Simulation summary

- Cu2MgSiTe4 (space group I-42m), Li(Mg) center: HSE transition level above valence band (0/-1) 0.07 eV, transition level below conduction band (0/-1) 1.49 eV
- Ba2GeTe2Se2 (space group P21/m), N(Se) center: HSE (remark: further charges may be stable) transition level above valence band (0/-1) 0.38 eV, transition level below conduction band (0/-1) 1.17 eV
- diamond (carbon), S(C)–N(C): HSE (remark: N_C–S_C(-1) has rearranged away from the named sites; shallow levels aren't counted) lowest stable charge -1 e
- Sr2N (space group P-3m1): r2SCAN+rVV10 volume 29.4 Å³/atom